Within HISS+SOC, a (100) slab of tetragonal SrRh2Ga2 (No. 139) (4.3 Å thick layer) (remark: doubtful: it includes the strain energy of another functional's geometry) is found to have a surface energy of 1.4 J/m².

A (010) slab of monoclinic SrCuMnTe3 (No. 11) (8.3 Å thick layer) was studied in DFT-r2SCAN, where its surface energy equals 0.4 J/m².

A (100) slab of tetragonal Cu8Ge (No. 139) (3.8 Å thick layer) was studied in DFT-r2SCAN, where its surface energy equals 1.7 J/m².

Within DFT-r2SCAN, the (010) surface of BaMg2S3 (Immm) (7.7 Å film) is found to have a surface energy of 0.5 J/m².

A (100) slab of tetragonal CaPtZnAl2 (No. 107) (6.2 Å thick layer) was studied in DFT-r2SCAN, where its surface energy equals 1.2 J/m².

Within DFT-HSE06, a (001) slab of orthorhombic CaZnO2 (No. 62) (16.0 Å thick layer) is found to have a surface energy of 1.1 J/m².

A (11-20) slab of trigonal SrMnTeO6 (No. 149) (7.6 Å thick layer) was studied in DFT-PBEsol, where its surface energy equals 1.2 J/m².

Within DFT-r2SCAN, the (110) surface of Hf3MoRu2 (P4/mmm) (9.1 Å film) is found to have a surface energy of 2.5 J/m².

The (100) surface of Mn2CoAl2B2 (Cmmm) (4.3 Å film) was studied in r2SCAN+rVV10 (remark: doubtful: it includes the strain energy of another functional's geometry), where its surface energy equals 2.9 J/m².

Within MACE-MPA-0+D3(BJ) (machine-learned potential), a (11-20) slab of rhombohedral AgAsO3 (No. 148) (9.8 Å thick layer) is found to have a surface energy of 0.6 J/m².

A (10-10) slab of hexagonal La3RhNi2Sn3 (No. 189) (12.8 Å thick layer) was studied in SevenNet-0 (machine-learned potential), where its surface energy equals 0.8 J/m².

The (110) surface of TiNbMoAl (P4mm) (6.9 Å film) was studied in DFT-HSE06 (remark: doubtful: it includes the strain energy of another functional's geometry), where its surface energy equals 2.4 J/m².

A (10-10) slab of trigonal Pb2CdSe3 (No. 164) (10.9 Å thick layer) was studied in DFT-PBEsol, where its surface energy equals 0.4 J/m².

Within DFT-r2SCAN, the (11-20) surface of TiTaZnC (R3m) (9.2 Å film) is found to have a surface energy of 2.3 J/m².

A (10-10) slab of rhombohedral ordered K2.5Li0.5Sb (No. 166) (8.6 Å thick layer) was studied in DFT-HSE06 (remark: doubtful: it includes the strain energy of another functional's geometry), where its surface energy equals 0.3 J/m².

Within PET-OMat-S (machine-learned potential), a (110) slab of tetragonal Pt4Pd5Zn4 (No. 87) (13.7 Å thick layer) is found to have a surface energy of 1.6 J/m².

Within DFT (LDA), a (11-20) slab of hexagonal ordered Ba0.5Ca0.5S (No. 194) (8.3 Å thick layer) (remark: doubtful: it includes the strain energy of another functional's geometry) is found to have a surface energy of 0.8 J/m².

Within N12, the (010) surface of Y6Rh5Cu (Cmmm) (7.2 Å film) (remark: doubtful: it includes the strain energy of another functional's geometry) is found to have a surface energy of 1.5 J/m².

The (010) surface of Ca3Co4Ga2 (C2/m) (8.2 Å film) was studied in DFT-PBEsol, where its surface energy equals 1.4 J/m².

Within PET-MAD-S 1.6 (machine-learned potential), a (001) slab of orthorhombic CaIrIn4 (No. 51) (7.4 Å thick layer) is found to have a surface energy of 0.9 J/m².

Within DFT-r2SCAN, a (110) slab of tetragonal Ti3MoCu2 (No. 123) (4.4 Å thick layer) is found to have a surface energy of 2.0 J/m².

Within DFT-PBEsol, the (010) surface of Y6AsSe5 (C2/m) (6.0 Å film) is found to have a surface energy of 1.0 J/m².

The (10-10) surface of Hf4In2BN (P-3m1) (5.8 Å film) was studied in HISS (remark: doubtful: it includes the strain energy of another functional's geometry), where its surface energy equals 2.2 J/m².

Within optB88-vdW, a (110) slab of tetragonal Hf2MnRh (No. 123) (4.5 Å thick layer) (remark: doubtful: it includes the strain energy of another functional's geometry) is found to have a surface energy of 2.2 J/m².